Compound; Theory; E − E_initial [eV]
Si: the Si(001) surface with 1 N, 3 P and 2 H added, and 3 Si removed, structure 3b3d63; r²SCAN; -0.29